compound & space group & method & computed E$_{gap}$ [eV] \\
\hline
Th6Zn3Ga2Al2Si7 & P3m1 & r2SCAN & 0.00 \\